Simulation summary

According to ωB97X-D3(BJ), gaseous SbFCl⁻ (singlet, anion of: chlorofluoroantimony) (remark: a ground state's spin is unsure) has a Sb–F interatomic distance of 1.988 Å, a Sb–Cl interatomic distance of 2.444 Å and a ∠Cl–Sb–F of 95 degrees.
At the ωB97X-D3(BJ) level, gaseous SbFBr⁻ (singlet, anion of: bromofluoroantimony) (remark: a ground state's spin is unsure) shows a Sb–F interatomic distance of 1.988 Å, a Sb–Br interatomic distance of 2.591 Å and a ∠Br–Sb–F of 95 degrees.